Calculated properties

We ran r²SCAN+D3(BJ) on Cu2SnGeO6 (Pmm2) (remark: not the ground state) and found that its atomic volume is 11.9 Å³ per atom.
When alpha-V2O5 (Pmmn) (-1.5% biaxial strain in the (100) plane) is calculated with r2SCAN, the lattice constant a is 3.573 angstrom, the b lattice parameter is 11.35 angstrom, the lattice constant c is 4.311 angstrom, the mass density is 3.457 g/cm3, the mean distance to the closest neighbouring atom is 1.688 angstrom and the shortest O–neighbor distance in the first coordination shell is 1.573 angstrom. As measured, V2O5 (oP14, Pmmn) has a = 11.52 Å (on the paper's own axes). As measured, unstrained V2O5 (Pmmn) has a density of 3.357 g/cm³.
We ran TPSS on Ba2AgCu (R3m) (remark: doubtful: it includes the strain energy of another functional's geometry) and found that its enthalpy of formation is -0.09 eV/atom.
When Ag2SiS3 (Cmc21) is calculated with LDA, the enthalpy of formation is -0.47 eV/atom.
We ran PET-OMAD-S (machine-learned potential) on In3AlAs4 (I-42m) and found that its elastic modulus C44 is 35.39 GPa, its Poisson's ratio (Hill) is 0.297, its empirical Vickers hardness estimate is 3.991 GPa, its longitudinal wave speed cL in a polycrystal is 4.195 km/s, its vt (polycrystal) is 2.254 km/s and its Debye temperature from elastic constants is 250.5 K.
We ran HSE06 on ScAuO2 (P63/mmc) (+0.5% biaxial strain in the (0001) plane) and found that its calculated VBM–CBM gap is 3.01 eV.
When Zr3Mo2 (R-3m) is calculated with PBEsol (remark: doubtful), the Drude ħω_p (ab-plane component) is 3.623 eV.
We ran PBEsol on CoNi2Si3P6 (C2) and found that its enthalpy of formation is -0.29 eV/atom.
When Sn3ZnO4 (Amm2) (-1% biaxial strain in the (001) plane) is calculated with r²SCAN+D3(BJ) (remark: without LO-TO splitting), the highest-frequency Γ mode without LO–TO splitting is 548 cm-1.
We ran HSE06 on wurtzite BeO (P63mc) (+3.6% shear strain between [11-20] and [0001]) and found that its calculated smallest direct gap is 9.439 eV. Measurements on unstrained BeO (P63mc) find a band gap of 10.6 eV.
When TiNbCu3Al3 (P4mm) is calculated with HSE06, the average DOS within approximately ±0.2 eV of the Fermi level is 0.459 states/eV per atom.
When Sn2Ge3Se2Te2S (Cm) is calculated with PBEsol, the mean Te–neighbor distance (6 nearest neighbors) is 3.009 angstrom and the mean S–neighbor distance (6 nearest neighbors) is 2.862 angstrom.